Compound & Symmetry & Case & Method & Calculated smallest direct gap [eV] \\
\hline
KBr3 & P-1 & (001) surface, 21.0 Å film & HSE06 & 2.690 \\